## wz-AlN with a cation-site Er concentration of 50%, zero external stress, random alloy modelled by one Al$_{24}$Er$_{24}$N$_{48}$ SQS
HSE results
remark: this method missed its lab check; 4f levels left out
calculated electronic band gap (counting any defect levels): 3.52 eV

## the gas-phase ion-pair formation e⁻ + TiCl(OMe)2 → TiCl(OMe)⁺ + OCH3⁻ + e⁻
ωB97M-V//ωB97X-D3(BJ) results
remark: not checked against measurements
thermodynamic energy threshold E$_{thr}$ at 0 K: 10.18 eV

## zinc blende boron monophosphide [F$\bar{4}$3m, no. 216], molybdenum at the boron position
HSE results
300 K emission peak width (FWHM) for capture of a CBM electron by the +1 charge state: 0.23 eV

## CH3C adsorbed on Mo(111)
rev-vdW-DF2 results
adsorbate net charge from Bader charge analysis: -1.00 e
change in work function due to adsorption of one adsorbate per 1.2 nm²: -0.22 eV
highest harmonic wavenumber of the adsorbate: 2965 cm-1

## lithium- and tantalum-codoped wurtzite GaN, with 8.33% and 8.33% of cation sites occupied, respectively, zero external stress, random alloy modelled by one Ga$_{40}$Li$_4$Ta$_4$N$_{48}$ SQS
HSE results
remark: this method missed its lab check
calculated electronic band gap (counting any defect levels): 2.25 eV

## the gas-phase ligand exchange AlF3 + Al(CH3)3 → Al(CH3)F2 + Al(CH3)2F
collision theory for hard spheres 5 Å across results
remark: not checked against measurements; no saddle was found, and the real rate may be far lower; the pair may be trapped as a complex
upper-bound log₁₀[k$_∞$(100 °C)/(cm³ molec⁻¹ s⁻¹)]: -9.5
upper-bound log₁₀[k$_∞$(200 °C)/(cm³ molec⁻¹ s⁻¹)]: -9.4
upper-bound log₁₀[k$_∞$(300 °C)/(cm³ molec⁻¹ s⁻¹)]: -9.4
upper-bound log₁₀[k$_∞$(400 °C)/(cm³ molec⁻¹ s⁻¹)]: -9.3

## gallium(III) nitride [P6$_3$mc, no. 186], wurtzite, uniaxial tension along [10$\bar{1}$1], all other stress components relaxed
HSE06 on r2SCAN geometries results
remark: the same calculation in r2SCAN missed its lab check
ideal tensile strength estimated at the r2SCAN peak strain: 37.9 GPa

## aqueous conversion of C10H17N2O8⁺ (singlet, protonated at amine N ×2 and carboxyl O ×3) to C10H17N2O8⁺ (singlet, protonated at amine N and carboxyl O ×4), ligand, in any protonation state: ethylenediaminetetraacetate
ωB97M-V/SMD//B3LYP-D4 with no outer waters results
remark: not checked against measurements
standard ΔG at 25 °C: -3.6 kJ/mol

## amorphous Al$_2$O$_3$ surface at a coverage of 7.2 OH per nm², C atom (bonded to 3 H and Al) of intact adsorbed AlMeCl2, 0.90 nm⁻² coverage
HSE06 ΔSCF on r2SCAN+rVV10 geometries results
remark: its lab check passed, but had no case like this; one small patch, and a learned potential made the glass; the surface is metastable, as it has a lower form
carbon 1s ionisation energy referred to the adsorbate-free surface's vacuum level after calibration against a single measured line: 288.78 eV

## wz-GaN with a cation-site In concentration of 33.3%, (0001) film, -1% biaxial strain, one Ga$_{32}$In$_{16}$N$_{48}$ SQS, lowest-barrier unconstrained switching path found, 48 f.u.
r2SCAN+rVV10 results
transition-state cell volume normalized per cation site: 25.54 Å³
c/a (TS): 1.699
calculated electronic band gap (at the transition state): 1.34 eV

## product complex of the gas-phase reaction Al(CH3)3 + Si(OH)3(Si(OH)3) → Al(Si(OH)3)(CH3)2 + Si(OH)3(CH3), singlet; second reactant: a molecular model of an oxygen vacancy, which is an Si-Si bond; surface modeled: silica
PBE0-D3(BJ)//ωB97X-D3(BJ) results
remark: not checked against measurements
enthalpy change from the free reactants at 298 K: -145.7 kJ/mol

## Co$_2$Al$_9$ [P2$_1$/c, no. 14], r2SCAN-optimized geometry with lattice parameters a < b < c
HSE results
product of bulk resistivity and electron mean free path ρ$_{0λ}$ (constant λ, conductivity averaged over directions): 27.4 ×10⁻¹⁶ Ω m²